Computed values

LDA predicts that Li2Sr2PAs in P-6m2 has a lowest optical phonon at the zone centre (negative if imaginary) of 95.47 cm⁻¹.